First-principles data

Formula; Space group; Case; measured; Theory; Remark; Result
SnS2 (tin(IV) sulfide); Pbcn, no. 60; -; -; PBE; -; volume per atom 23.2 Å³ per atom
L11 NiCu; -; (10-10) surface plane, 3.6 Å slab; -; PBEsol; doubtful; highest spin magnetic moment among all atomic sites 0.574 Bohr magnetons
CrGeTe2; P-3m1, no. 164; (10-10) surface plane, 10.8 Å slab; -; PET-OMat-S (machine-learned potential); -; surface energy 0.20 J/m2
3C-silicon carbide; F-43m, no. 216; neutral silicon vacancy, 32 atoms/cell; undoped SiC (3C, F-43m): band gap 2.23 eV; PBE; -; "calculated widest DOS gap near the Fermi level E_F 0.454 eV; calculated E_LUMO − E_HOMO 0.000 eV"
LiFe6Ge4; R-3m, no. 166; (0001) surface plane, 19.1 Å slab; -; r2SCAN+rVV10; -; "density of electronic states g(E) within roughly 0.2 eV on either side of the Fermi level 0.458 states/eV per atom; spin polarization near E_F -11.60 %; highest spin magnetic moment among all atomic sites 2.531 Bohr magnetons"
BiSbI2Br4; -; two-dimensional structure; -; MACE-MPA-0 (machine-learned potential); doubtful: the cell and its end members may not have kept one structure; mixing energy relative to isostructural BiSbI6 and BiSbBr6 sheets 2.725 meV/atom
Cd3ZnTe3Se; R3m; -; -; PBEsol; -; formation energy from the elements -0.35 eV per atom
MoCoSi; F-43m; -; -; WC; doubtful: the average over energy may be far from the value at the Fermi level itself, and can even change the other way; "density of electronic states g(E) within roughly 0.4 eV on either side of the Fermi level 1.050 states/eV per atom; spin polarization near E_F 31.13 %"
ZnAl2O4 spinel; Fd-3m; Mg substituting for Zn, 1 in 4; -; LDA; -; "cell length a 8.029 angstrom; average distance from the impurity site to the 4 nearest atoms 1.929 angstrom; per-atom volume change ΔV/V_0 0.133 %"
PdPtGe2; Pmn2_1, no. 31; (100) surface plane, 3.6 Å slab; -; PBEsol; -; surface energy 1.05 J/m2
HfZrCN; R3m, no. 160; (11-20) surface plane, 6.5 Å slab; -; PBEsol; -; "average nearest-neighbor distance 2.132 angstrom; vertical distance between the film's topmost and bottommost nuclei 4.799 angstrom; closest atom–atom distance 2.097 angstrom"
SnSiO4; Pc; (010) surface, 16.0 Å film; -; PBEsol; -; surface energy 0.73 J/m2
KRbSn2O3; R-3m; -; -; PBE; -; "direction-averaged hole mass m_h (harmonic mean) 0.247 mₑ; arithmetic mean of the Voigt and Reuss shear moduli 19.17 GPa; Young's modulus (Voigt–Reuss–Hill average) 45.33 GPa; elastic stiffness constant C11 72.53 GPa; elastic stiffness constant C12 20.25 GPa; elastic stiffness constant C13 4.16 GPa"
ordered Mg0.5Hg0.5Se0.5Te0.5; R3m, no. 160; (11-20) surface plane, 8.9 Å slab; -; HSE06@PBE; -; calculated bandgap 2.15 eV
Ga2AlBi3; I-4m2, no. 119; (100) surface plane, 4.5 Å slab; -; PBE; -; calculated E_g^dir 0.694 eV
MoB; I41/amd; -; -; PBEsol; -; density of electronic states g(E) within roughly 0.4 eV on either side of the Fermi level 0.363 states/eV per atom
D03 Fe3Ga; -; (110) surface plane, 6.0 Å slab; -; r2SCAN; -; work function Φ 4.76 eV
ordered AgCl0.25I0.75; P3m1, no. 156; neutral chlorine on the iodine site (site 2 of 3), 32-atom supercell, elemental reference states; -; PET-OMat-S+D3(BJ) (machine-learned potential); -; E_f -0.38 eV
MgSnO2; Pm, no. 6; indium atom occupying a tin lattice site (site 2 of 3), on 1 of 6 sublattice sites; -; mBJ; -; "net spin magnetic moment per cell 1 Bohr magnetons; highest spin magnetic moment among all atomic sites 0.326 Bohr magnetons"
MgZnO2; P4/mmm; (110) surface, 4.3 Å film; -; PBE; -; ionization energy 4.65 eV
RhCo4; I4/m, no. 87; (110) surface plane, 4.0 Å slab; -; r2SCAN; -; "density of electronic states g(E) within roughly 0.2 eV on either side of the Fermi level 0.877 states/eV per atom; spin polarization near E_F -58.36 %; highest spin magnetic moment among all atomic sites 2.137 Bohr magnetons"
MnZn2Te3; Cm; I substituting for Te (next to 2 Mn and 2 Zn), 1 in 18; -; PBE; -; "cell length a 7.633 angstrom; cell length b 13.25 angstrom; c-axis length 4.372 angstrom; average distance from the impurity site to the 4 nearest atoms 2.904 angstrom; per-atom volume change ΔV/V_0 0.712 %"
Cs2Rb3KBr6; Cmmm, no. 65; -; -; PBE; -; average bond length from K to its 8 closest atoms 3.664 angstrom
Zr8CN7; C2/m, no. 12; boron atom occupying a nitrogen lattice site (site 3 of 4), dopant: B, 7.14%; -; r2SCAN+rVV10; -; density of electronic states g(E) within roughly 0.4 eV on either side of the Fermi level 0.293 states/eV per atom
In2Ga4Al6As3P9; P1, no. 1; -; -; PBEsol; -; formation energy from the elements -0.41 eV per atom
Sr16GaHg15; Fm-3m, no. 225; -; -; PBE; -; density of electronic states g(E) within roughly 0.4 eV on either side of the Fermi level 0.693 states/eV per atom
NaCl (table salt); -; -; shear modulus 14.4 GPa (halite), Young's modulus 38.3 GPa (halite), C11 48.5 GPa (rocksalt), C12 12.8 GPa (cubic, single crystal, 298 K, adiabatic), C44 12.6 GPa (rocksalt, single crystal, adiabatic), Poisson's ratio 0.255 (rock salt, 295 K, Hill average of measured single-crystal constants, ultrasonic pulse); SevenNet-l3i5 (machine-learned potential); -; "arithmetic mean of the Voigt and Reuss shear moduli 13.83 GPa; Young's modulus (Voigt–Reuss–Hill average) 34.96 GPa; elastic stiffness constant C11 46.40 GPa; elastic stiffness constant C12 13.91 GPa; elastic stiffness constant C44 12.41 GPa; Poisson's ratio (Voigt–Reuss–Hill average) 0.265"
Hf2TiS6; C2/m, no. 12; -; -; PBE+D3(BJ); doubtful; electron effective mass m* 0.65 mₑ
Li2CaSiO4; I-42m; neutral Ca-on-Li antisite, 32-atom cell; -; LDA; -; "net spin magnetic moment per cell 0.926 Bohr magnetons; highest spin magnetic moment among all atomic sites 0.107 Bohr magnetons"
GeSb2Te4 (GST124); R3m, no. 160; -; -; LDA; -; volume per atom 29.8 Å³ per atom
CoNi3Si8; Pmmm, no. 47; antimony atom occupying a silicon lattice site (next to 1 Co and 3 Ni), on 1 of 16 sublattice sites; -; optB88-vdW; doubtful: it includes the strain energy of another functional's geometry; substitutional energy 1.75 eV
ordered Hf0.5Zr0.5S2; P-3m1, no. 164; with +1.5% equibiaxial strain applied parallel to (0001); -; LDA; -; "calculated widest DOS gap near the Fermi level E_F 0.683 eV; calculated E_LUMO − E_HOMO 0.683 eV"